Calculated properties

[transition-state theory on HSE06-D3(BJ)//r2SCAN+rVV10 with a ωB97M-V cluster correction] α-cristobalite SiO2(101) with 4.9 single silanols per nm², reaction O-SnMe3* + NH3 → O-SnMe2(NH2)* + CH4 (co-reactant's ligand exchange; following O-H* + SnMe4 → O-SnMe3* + CH4; the grafted Sn is bonded to one O of the surface), 1.63 nm² cell (remark: r2SCAN+rVV10 missed its lab check on barriers; a higher saddle may lie on the way): log_10 r for barrier crossing from the gas phase (r in s⁻¹ per unoccupied site, p = 1 Torr, T = 100 °C) = -13.8, log_10 r for barrier crossing from the gas phase (r in s⁻¹ per unoccupied site, p = 1 Torr, T = 200 °C) = -10.6, log_10 r for barrier crossing from the gas phase (r in s⁻¹ per unoccupied site, p = 1 Torr, T = 300 °C) = -8.4, log_10 r for barrier crossing from the gas phase (r in s⁻¹ per unoccupied site, p = 1 Torr, T = 400 °C) = -6.9, log10 of the first-order rate constant in s⁻¹ for barrier crossing from the adsorbed state at 100 °C = -11.2, log10 of the first-order rate constant in s⁻¹ for barrier crossing from the adsorbed state at 200 °C = -6.4